Rb2Cr2US6 in C2/m; r2SCAN+rVV10; magnetic moment on the chromium atom: 2.83 Bohr magnetons; magnetic moment on the uranium atom: 1.89 Bohr magnetons
Co(BrO4)2·6H2O in P-3m1; r2SCAN+rVV10; mean atoms-in-molecules (AIM) charge on Co: 1.49 e; mean atoms-in-molecules (AIM) charge on H: 0.63 e; mean atoms-in-molecules (AIM) charge on Br: 2.81 e; mean atoms-in-molecules (AIM) charge on O: -1.05 e
Sc3HfAu4 in R-3m; r²SCAN; mean atomic volume: 19.4 A^3/atom
Pd5Ga3 in Cmmm; r²SCAN; elastic constant C44: 63.8 GPa; elastic constant C55: 65.7 GPa; elastic constant C66: 63.3 GPa